Calculated properties

We ran HSE06 (relaxed in HSE06) on substitutional N at the O site in low-density amorphous InGaZnO4 (ρ = 5.24 g/cm³) (site: O, original bonds: O–Zn 1.86 Å, O–Zn 1.89 Å, O–In 2.05 Å) (remark: a learned potential made the glass; not checked against measurements, and a related check on crystals missed; the RPA puts such levels lower in energy; one site in one model) and found that its trap depth E_c − E_t (+/−) is 1.03 eV.